Calculated properties

According to DFT-HSE06, CsCdSbP2 (C2/m) has a calculated minimum direct energy gap of 0.657 eV.

According to MACE-MPA-0 (machine-learned potential), V2CrFe (Fm-3m) (on the lattice of V2MoFe) has a polycrystalline longitudinal elastic wave velocity vl of 6.071 km/s, a transverse acoustic velocity vT in polycrystalline form of 3.467 km/s and a Debye temperature ΘD from the average sound velocity of 484.8 K.

According to PET-OMat-S (machine-learned potential), AgMnSnSe4 (Imma) has a ΔEf of -0.36 eV/atom.

At the PET-MAD-S 1.6 (machine-learned potential) level, CdHgTiSe4 (I-4) shows an elastic stiffness constant C44 of 16.29 GPa, a VRH Poisson's ratio of 0.300, a polycrystalline longitudinal elastic wave velocity vl of 2.816 km/s, a transverse acoustic velocity vT in polycrystalline form of 1.505 km/s and a Debye temperature ΘD from the average sound velocity of 164.7 K.

At the HSE12s level, Nb2VMo (P4/mmm) shows an electronic DOS in a window of about ±0.2 eV centered on the Fermi energy of 0.992 states/eV per atom, an average electron speed at the Fermi level of 5.238 10⁵ m/s, an elastic stiffness constant C11 of 324.9 GPa, an elastic stiffness constant C12 of 179.8 GPa, an elastic stiffness constant C13 of 156.6 GPa and an elastic stiffness constant C33 of 298.1 GPa.

At the vdW-DF-cx level, Mn5Ni (P-62m) shows an electronic DOS in a window of about ±0.2 eV centered on the Fermi energy of 1.287 states/eV per atom.

At the DFT-r2SCAN level, Cd3SbCl3 (Pm-3m) shows a ΔEf of -0.81 eV/atom.

At the DFT (LDA) level, ZrRuCoGa (F-43m) shows an electronic DOS in a window of about ±0.2 eV centered on the Fermi energy of 0.147 states/eV per atom and an average electron speed at the Fermi level of 3.410 10⁵ m/s.

According to HSE06+D3(BJ), C10H10Cl2HgN6O2 (P-1) (at 1.5 GPa) has a calculated bandgap of 3.44 eV.

At the DFT-HSE06 level, LiSeAsS (Cm) (-0.5% biaxial strain in the (100) plane) shows a longest S bond length in the first coordination shell of 2.176 angstrom.

According to rev-vdW-DF2, lanthanum tantalate (LaTaO4) (Pbca) (-2.4% biaxial strain in the (001) plane) has an electron effective mass of 0.54 m₀.

At the vdW-DF3-opt1 level, COSe (R3m) shows a G_Hill of 4.96 GPa, a polycrystalline Young's modulus (Hill) of 12.44 GPa, an elastic stiffness constant C11 of 12.82 GPa, an elastic stiffness constant C12 of 5.28 GPa and an elastic stiffness constant C13 of 1.56 GPa.